{"compound": "AgNO2", "space_group": "No. 44", "system": "+1.2% uniaxial strain along [100]", "method": "DFT-LDA", "conduction-band effective mass [m_0]": 1.42}